Computed values

ordered Na0.5Li0.5CuSe (P4mm, no. 99), uniaxial [001] strain of -3% by MACE-MPA-0 (machine-learned potential) -> elastic strain energy 0.905 meV per atom, uniaxial stress σ (positive in tension) -0.405 GPa
AgBiS2 (R-3m), +1.2% uniaxial strain along [11-20] by CHGNet 0.3.0+D3(BJ) (machine-learned potential) -> elastic strain energy 0.164 meV per atom, uniaxial stress σ (positive in tension) 0.208 GPa
Sc5InN6 (P2/m), -1% uniaxial strain along [010] by PBE -> elastic strain energy 1.400 meV per atom, uniaxial stress σ (positive in tension) -3.651 GPa
hexagonal molybdenum disilicide, (0001) plane strained biaxially by +1% by r2SCAN -> elastic strain energy 3.436 meV per atom, direction-averaged in-plane stress σip (positive for tension) 4.173 GPa
Ag2ClBr (R-3m), +3% biaxial strain in the (0001) plane by GFN1-xTB (tight binding) -> elastic strain energy 2.833 meV per atom, direction-averaged in-plane stress σip (positive for tension) 0.693 GPa
SnSi5C6 (P3m1, no. 156), uniaxial [0001] strain of -2% by PET-OMat-S (machine-learned potential) -> elastic strain energy 6.904 meV per atom, uniaxial stress σ (positive in tension) -9.757 GPa
Si6C (R3m, no. 160), under uniaxial strain of -2.25% in the [11-20] direction, other dimensions fixed by PET-OMat-S (machine-learned potential) -> elastic strain energy 4.760 meV per atom, uniaxial stress σ (positive in tension) -3.883 GPa
Na2FBr (Pmmn, no. 59), (100) plane strained biaxially by -2.4% by PBE -> elastic strain energy 4.588 meV per atom, direction-averaged in-plane stress σip (positive for tension) -1.436 GPa
SrHfO3 (Imma), +1% uniaxial strain along [100], other dimensions held by PET-MAD-S 1.6 (machine-learned potential) -> elastic strain energy 1.236 meV per atom, uniaxial stress σ (positive in tension) 2.870 GPa
TiGeSi (Fdd2, no. 43), (001) plane strained biaxially by -1.6% by PET-OMat-S (machine-learned potential) -> elastic strain energy 8.862 meV per atom, direction-averaged in-plane stress σip (positive for tension) -6.059 GPa
aluminum hydride (R-3c, no. 167), (10-10) plane strained biaxially by -1.5% by PBEsol -> elastic strain energy 1.635 meV per atom, direction-averaged in-plane stress σip (positive for tension) -1.907 GPa
FePtNi2 (Pmma, no. 51), uniaxial [100] strain of +2.4% by PET-OMat-S (machine-learned potential) -> elastic strain energy 5.163 meV per atom, uniaxial stress σ (positive in tension) 5.203 GPa